Computed values

Task: estimate the DFT-r2SCAN result for ordered LiMg₀.₂₅Hg₀.₇₅ (Immm, orthorhombic).
Answer: cell volume per atom 18.3 Å3/atom

Task: estimate the anisotropic Eliashberg theory in PBEsol result for BaCd₄Ge₂ (P4₂/mnm, tetragonal).
Answer: superconducting critical temperature Tc (anisotropic Migdal–Eliashberg) 2.3 K